We ran hybrid DFT (HSE06) on Li4NiTaO6 in C2 and found that its sizes of the largest moments within atomic spheres (Ni) is 0.88 μB.
When cubic Ca2 H6 Ru1 in Fm$\bar{3}$m, #225 is calculated with DFT (r2SCAN), the bulk modulus is 61 GPa.